Simulation summary

| Formula | Space group | System | Method | Remark | Result |
|---|---|---|---|---|---|
| neodymium oxycyanamide | P3̄m1 | free carriers (electrons) | r2SCAN+SOC | - | thermopower at 300 K for a doping level of 1e+18 cm⁻³ -618 μV K⁻¹; thermopower at 300 K for a doping level of 1e+19 cm⁻³ -421 μV K⁻¹; thermopower at 300 K for a doping level of 1e+20 cm⁻³ -230 μV K⁻¹; thermopower at 300 K for a doping level of 1e+21 cm⁻³ -73 μV K⁻¹ |
| Sn₂CdBeAs₄ | I4̄2m | free carriers (electrons) | HSE06+SOC | - | thermopower at 300 K for a doping level of 1e+18 cm⁻³ -325 μV K⁻¹; thermopower at 300 K for a doping level of 1e+19 cm⁻³ -146 μV K⁻¹; thermopower at 300 K for a doping level of 1e+20 cm⁻³ -43 μV K⁻¹ |
| Sr₂LiGe₃ | Fmmm | free carriers (electrons) | r2SCAN+SOC | The undoped crystal's own electrons and holes change the coefficient by 10 μV/K or more up to 10²¹ per cm³ at 300 K, up to 10²¹ at 600 K and up to 10²¹ at 900 K, and the second set's often at heavier doping and lower temperature too. Those values hang on the overlap, and on giving electrons and holes the same relaxation time. r2SCAN can close a real gap. HSE06 gives these bands no gap | thermopower at 300 K for a doping level of 1e+18 cm⁻³ -7 μV K⁻¹; thermopower at 300 K for a doping level of 1e+19 cm⁻³ -8 μV K⁻¹; thermopower at 300 K for a doping level of 1e+20 cm⁻³ -9 μV K⁻¹; thermopower at 300 K for a doping level of 1e+21 cm⁻³ -26 μV K⁻¹ |
| In2Se3 | Imm2 | holes | r2SCAN+SOC | The undoped crystal's own electrons and holes change the coefficient by 10 μV/K or more up to 10¹⁸ per cm³ at 600 K and up to 10¹⁹ at 900 K, and the second set's often at heavier doping and lower temperature too. Those values, of which some even have their sign reversed, hang on the gap, and on giving electrons and holes the same relaxation time. r2SCAN usually makes a gap too narrow. HSE06 gives these bands a gap of 1.14 eV | thermopower at 300 K for a doping level of 1e+18 cm⁻³ 576 μV K⁻¹; thermopower at 300 K for a doping level of 1e+19 cm⁻³ 378 μV K⁻¹; thermopower at 300 K for a doping level of 1e+20 cm⁻³ 186 μV K⁻¹; thermopower at 300 K for a doping level of 1e+21 cm⁻³ 36 μV K⁻¹ |
| NbSiSb | P4/nmm | electrons | r2SCAN+SOC | The undoped crystal's own electrons and holes change the coefficient by 10 μV/K or more up to 10²¹ per cm³ at 300 K, up to 10²¹ at 600 K and up to 10²¹ at 900 K, and the second set's often at heavier doping and lower temperature too. Those values hang on the overlap, and on giving electrons and holes the same relaxation time. HSE06 gives these bands no gap | thermopower at 300 K for a doping level of 1e+18 cm⁻³ -7 μV K⁻¹; thermopower at 300 K for a doping level of 1e+19 cm⁻³ -7 μV K⁻¹; thermopower at 300 K for a doping level of 1e+20 cm⁻³ -8 μV K⁻¹; thermopower at 300 K for a doping level of 1e+21 cm⁻³ -6 μV K⁻¹ |
| bismuth metaphosphate | P2₁/c | free carriers (electrons) | HSE06+SOC | - | thermopower at 300 K for a doping level of 1e+18 cm⁻³ -675 μV K⁻¹; thermopower at 300 K for a doping level of 1e+19 cm⁻³ -477 μV K⁻¹; thermopower at 300 K for a doping level of 1e+20 cm⁻³ -281 μV K⁻¹; thermopower at 300 K for a doping level of 1e+21 cm⁻³ -100 μV K⁻¹ |
| β-PbO | Pbcm | holes | HSE06+SOC | - | thermopower at 300 K for a doping level of 1e+18 cm⁻³ 736 μV K⁻¹; thermopower at 300 K for a doping level of 1e+19 cm⁻³ 538 μV K⁻¹; thermopower at 300 K for a doping level of 1e+20 cm⁻³ 340 μV K⁻¹; thermopower at 300 K for a doping level of 1e+21 cm⁻³ 147 μV K⁻¹ |
| iridium(IV) selenide | Pnma | p-type transport | r2SCAN+SOC | The undoped crystal's own electrons and holes change the coefficient by 10 μV/K or more up to 10²¹ per cm³ at 300 K, up to 10²¹ at 600 K and up to 10²¹ at 900 K, and the second set's often at heavier doping and lower temperature too. Those values hang on the overlap, and on giving electrons and holes the same relaxation time. r2SCAN can close a real gap. HSE06 gives these bands no gap | thermopower at 300 K for a doping level of 1e+18 cm⁻³ 19 μV K⁻¹; thermopower at 300 K for a doping level of 1e+19 cm⁻³ 19 μV K⁻¹; thermopower at 300 K for a doping level of 1e+20 cm⁻³ 22 μV K⁻¹; thermopower at 300 K for a doping level of 1e+21 cm⁻³ 25 μV K⁻¹ |
| Al₄CdP₄Se | R3m | p-type transport | HSE06+SOC | - | thermopower at 300 K for a doping level of 1e+18 cm⁻³ 458 μV K⁻¹; thermopower at 300 K for a doping level of 1e+19 cm⁻³ 263 μV K⁻¹; thermopower at 300 K for a doping level of 1e+20 cm⁻³ 91 μV K⁻¹; thermopower at 300 K for a doping level of 1e+21 cm⁻³ 44 μV K⁻¹ |
| Be₂KB₃O₇ | C2/c | p-type transport | r2SCAN+SOC | - | thermopower at 300 K for a doping level of 1e+18 cm⁻³ 723 μV K⁻¹; thermopower at 300 K for a doping level of 1e+19 cm⁻³ 524 μV K⁻¹; thermopower at 300 K for a doping level of 1e+20 cm⁻³ 328 μV K⁻¹; thermopower at 300 K for a doping level of 1e+21 cm⁻³ 143 μV K⁻¹ |
| Ti₂SrO₅ | Cmcm | free carriers (electrons) | r2SCAN+SOC | - | thermopower at 300 K for a doping level of 1e+18 cm⁻³ -653 μV K⁻¹; thermopower at 300 K for a doping level of 1e+19 cm⁻³ -455 μV K⁻¹; thermopower at 300 K for a doping level of 1e+20 cm⁻³ -262 μV K⁻¹; thermopower at 300 K for a doping level of 1e+21 cm⁻³ -84 μV K⁻¹ |
| SnPdSe₄ | C2/m | p-type transport | HSE06+SOC | - | thermopower at 300 K for a doping level of 1e+18 cm⁻³ 352 μV K⁻¹; thermopower at 300 K for a doping level of 1e+19 cm⁻³ 172 μV K⁻¹; thermopower at 300 K for a doping level of 1e+20 cm⁻³ 51 μV K⁻¹ |
| Sr₂P₂S₆ | P2₁/c | free carriers (electrons) | r2SCAN+SOC | - | thermopower at 300 K for a doping level of 1e+18 cm⁻³ -590 μV K⁻¹; thermopower at 300 K for a doping level of 1e+19 cm⁻³ -392 μV K⁻¹; thermopower at 300 K for a doping level of 1e+20 cm⁻³ -202 μV K⁻¹; thermopower at 300 K for a doping level of 1e+21 cm⁻³ -76 μV K⁻¹ |
| kieserite-type MgSeO4·H2O | C2/c | electrons | HSE06+SOC | - | thermopower at 300 K for a doping level of 1e+18 cm⁻³ -410 μV K⁻¹; thermopower at 300 K for a doping level of 1e+19 cm⁻³ -218 μV K⁻¹; thermopower at 300 K for a doping level of 1e+20 cm⁻³ -72 μV K⁻¹ |
| SnBeAg₂S₄ | I4̄ | p-type transport | HSE06+SOC | - | thermopower at 300 K for a doping level of 1e+18 cm⁻³ 636 μV K⁻¹; thermopower at 300 K for a doping level of 1e+19 cm⁻³ 441 μV K⁻¹; thermopower at 300 K for a doping level of 1e+20 cm⁻³ 264 μV K⁻¹; thermopower at 300 K for a doping level of 1e+21 cm⁻³ 122 μV K⁻¹ |
| scandium(III) fluoride | P6/mmm | p-type transport | r2SCAN+SOC | - | thermopower at 300 K for a doping level of 1e+18 cm⁻³ 774 μV K⁻¹; thermopower at 300 K for a doping level of 1e+19 cm⁻³ 576 μV K⁻¹; thermopower at 300 K for a doping level of 1e+20 cm⁻³ 378 μV K⁻¹; thermopower at 300 K for a doping level of 1e+21 cm⁻³ 185 μV K⁻¹ |
| SnCu₂Te₃ | Imm2 | p-type transport | r2SCAN+SOC | The undoped crystal's own electrons and holes change the coefficient by 10 μV/K or more up to 10²⁰ per cm³ at 300 K, up to 10²⁰ at 600 K and up to 10²¹ at 900 K, and the second set's often at heavier doping and lower temperature too. Those values, of which some even have their sign reversed, hang on the overlap, and on giving electrons and holes the same relaxation time. r2SCAN can close a real gap. HSE06 gives these bands no gap | thermopower at 300 K for a doping level of 1e+18 cm⁻³ 1 μV K⁻¹; thermopower at 300 K for a doping level of 1e+19 cm⁻³ 1 μV K⁻¹; thermopower at 300 K for a doping level of 1e+20 cm⁻³ 10 μV K⁻¹; thermopower at 300 K for a doping level of 1e+21 cm⁻³ 31 μV K⁻¹ |
| ordered In₀.₇₅Al₀.₂₅As | P4̄3m | p-type transport | HSE06+SOC | - | thermopower at 300 K for a doping level of 1e+18 cm⁻³ 479 μV K⁻¹; thermopower at 300 K for a doping level of 1e+19 cm⁻³ 285 μV K⁻¹; thermopower at 300 K for a doping level of 1e+20 cm⁻³ 120 μV K⁻¹; thermopower at 300 K for a doping level of 1e+21 cm⁻³ 42 μV K⁻¹ |
| Cd₂HgTe₂Se | Cmc2₁ | p-type transport | r2SCAN+SOC | The undoped crystal's own electrons and holes change the coefficient by 10 μV/K or more up to 10¹⁸ per cm³ at 600 K and up to 10¹⁹ at 900 K, and the second set's often at heavier doping and lower temperature too. Those values, of which some even have their sign reversed, hang on the gap, and on giving electrons and holes the same relaxation time. r2SCAN usually makes a gap too narrow. HSE06 gives these bands a gap of 0.78 eV | thermopower at 300 K for a doping level of 1e+18 cm⁻³ 464 μV K⁻¹; thermopower at 300 K for a doping level of 1e+19 cm⁻³ 276 μV K⁻¹; thermopower at 300 K for a doping level of 1e+20 cm⁻³ 119 μV K⁻¹; thermopower at 300 K for a doping level of 1e+21 cm⁻³ 32 μV K⁻¹ |
| cadmium hydroxide chloride | P6₃mc | p-type transport | r2SCAN+SOC | - | thermopower at 300 K for a doping level of 1e+18 cm⁻³ 779 μV K⁻¹; thermopower at 300 K for a doping level of 1e+19 cm⁻³ 581 μV K⁻¹; thermopower at 300 K for a doping level of 1e+20 cm⁻³ 383 μV K⁻¹; thermopower at 300 K for a doping level of 1e+21 cm⁻³ 186 μV K⁻¹ |
| NaCuZrS3 | Cmcm | holes | HSE06+SOC | - | thermopower at 300 K for a doping level of 1e+18 cm⁻³ 532 μV K⁻¹; thermopower at 300 K for a doping level of 1e+19 cm⁻³ 335 μV K⁻¹; thermopower at 300 K for a doping level of 1e+20 cm⁻³ 144 μV K⁻¹; thermopower at 300 K for a doping level of 1e+21 cm⁻³ 45 μV K⁻¹ |
| hexagonal perovskite Ta₄Ba₅O₁₅ | - | p-type transport | r2SCAN+SOC | - | thermopower at 300 K for a doping level of 1e+18 cm⁻³ 648 μV K⁻¹; thermopower at 300 K for a doping level of 1e+19 cm⁻³ 451 μV K⁻¹; thermopower at 300 K for a doping level of 1e+20 cm⁻³ 267 μV K⁻¹; thermopower at 300 K for a doping level of 1e+21 cm⁻³ 126 μV K⁻¹ |
| ordered GaSb₀.₇₅As₀.₂₅ | I4̄2m | p-type transport | r2SCAN+SOC | The undoped crystal's own electrons and holes change the coefficient by 10 μV/K or more up to 10¹⁸ per cm³ at 600 K and up to 10¹⁹ at 900 K, and the second set's often at heavier doping and lower temperature too. Those values, of which some even have their sign reversed, hang on the gap, and on giving electrons and holes the same relaxation time. r2SCAN usually makes a gap too narrow. HSE06 gives these bands a gap of 0.73 eV | thermopower at 300 K for a doping level of 1e+18 cm⁻³ 394 μV K⁻¹; thermopower at 300 K for a doping level of 1e+19 cm⁻³ 207 μV K⁻¹; thermopower at 300 K for a doping level of 1e+20 cm⁻³ 72 μV K⁻¹ |
| BeCd₂O₃ | Cmc2₁ | p-type transport | r2SCAN+SOC | The undoped crystal's own electrons and holes change the coefficient by 10 μV/K or more up to 10¹⁸ per cm³ at 900 K, and the second set's often at heavier doping and lower temperature too. Those values hang on the gap, and on giving electrons and holes the same relaxation time. r2SCAN usually makes a gap too narrow. HSE06 gives these bands a gap of 2.15 eV | thermopower at 300 K for a doping level of 1e+18 cm⁻³ 678 μV K⁻¹; thermopower at 300 K for a doping level of 1e+19 cm⁻³ 480 μV K⁻¹; thermopower at 300 K for a doping level of 1e+20 cm⁻³ 287 μV K⁻¹; thermopower at 300 K for a doping level of 1e+21 cm⁻³ 118 μV K⁻¹ |